First-principles data

Calculations on Cu4GaGe (Imma) with r2SCAN yield a density of states at the Fermi level of 0.19 per eV per atom.

Calculations on Y2Rh5InSi2 (P4/mbm) with r2SCAN yield a density of states at the Fermi level of 0.28 per eV per atom.

With r2SCAN, we obtain for orthorhombic Fe2Rh3Pd2 (Cmmm) a density of states at the Fermi level of 0.93 per eV per atom.

Calculations on hexagonal ScPt2B (P6_222) with r2SCAN yield a density of states at the Fermi level of 0.16 per eV per atom.

With r2SCAN, we obtain for hexagonal Pd2SnSb (P-6m2) a density of states at the Fermi level of 0.35 per eV per atom.

Calculations on orthorhombic ScTiP (Pnma) with r2SCAN yield a density of states at the Fermi level of 0.46 per eV per atom.

Calculations on tetragonal V2CrRh (P4/mmm) with r2SCAN yield a density of states at the Fermi level of 0.66 per eV per atom.

With r2SCAN, we obtain for tetragonal La2Pd4Ge3P (P-4m2) a density of states at the Fermi level of 0.60 per eV per atom.

Calculations on Mg2RhPd (P4/mmm) with r2SCAN yield a density of states at the Fermi level of 0.26 per eV per atom.

With r2SCAN, we obtain for cubic La12Ni6Sn (Im-3) a density of states at the Fermi level of 1.09 per eV per atom.

With r2SCAN, we obtain for monoclinic Mg3Zn2In2 (C2/m) a density of states at the Fermi level of 0.31 per eV per atom.

Calculations on La3MgC4 (C2/m) with r2SCAN yield a density of states at the Fermi level of 0.50 per eV per atom.

With r2SCAN, we obtain for tetragonal YVFe2 (P4/mmm) a density of states at the Fermi level of 1.29 per eV per atom.

Calculations on monoclinic CoPd8Zn2 (C2/m) with r2SCAN yield a density of states at the Fermi level of 0.60 per eV per atom.

With r2SCAN, we obtain for tetragonal TiVC (I-42d) a density of states at the Fermi level of 0.44 per eV per atom.

With r2SCAN, we obtain for tetragonal BaSrMg2 (P4/mmm) a density of states at the Fermi level of 0.79 per eV per atom.

With r2SCAN, we obtain for hexagonal YAgSn (P6_3mc) a density of states at the Fermi level of 0.13 per eV per atom.

With r2SCAN, we obtain for tetragonal ScMgTi2N (P4/mmm) a density of states at the Fermi level of 0.43 per eV per atom.

Calculations on rhombohedral Ag3Sc3AlSe8 (R-3m) with r2SCAN yield a density of states at the Fermi level of 0.28 per eV per atom.

Calculations on tetragonal La2NiPd3Al4 (P-4m2) with r2SCAN yield a density of states at the Fermi level of 0.71 per eV per atom.

Calculations on cubic YScRhCu (F-43m) with r2SCAN yield a density of states at the Fermi level of 0.61 per eV per atom.

With r2SCAN, we obtain for hexagonal CuNb3Se6 (P6_3/mcm) a density of states at the Fermi level of 0.65 per eV per atom.

With r2SCAN, we obtain for triclinic Ni4Cu7Zn (P-1) a density of states at the Fermi level of 0.59 per eV per atom.

Calculations on orthorhombic HfTiMo (Amm2) with r2SCAN yield a density of states at the Fermi level of 1.20 per eV per atom.

Calculations on tetragonal SmIr2Ge2 (P4/nmm) with r2SCAN yield a density of states at the Fermi level of 0.47 per eV per atom.

With r2SCAN, we obtain for Sr2Ni3IrSn4 (P-4m2) a density of states at the Fermi level of 0.46 per eV per atom.

Calculations on tetragonal BaYTl2 (P4/mmm) with r2SCAN yield a density of states at the Fermi level of 0.62 per eV per atom.

Calculations on MoCrB (Pnma) with r2SCAN yield a density of states at the Fermi level of 0.62 per eV per atom.

With r2SCAN, we obtain for tetragonal Sr2CoGaN (P4/mmm) a density of states at the Fermi level of 0.39 per eV per atom.

Calculations on orthorhombic La2MgFe2 (Cmmm) with r2SCAN yield a density of states at the Fermi level of 0.63 per eV per atom.

Calculations on Ni3Zn2 (Fdd2) with r2SCAN yield a density of states at the Fermi level of 0.62 per eV per atom.

With r2SCAN, we obtain for tetragonal Sc3Ni4B4C3 (I4/mmm) a density of states at the Fermi level of 0.20 per eV per atom.